DFT results

Mg₃IrH₅ in C2, monoclinic | r²SCAN | cohesive energy including spin-orbit coupling: 2.95 eV atom⁻¹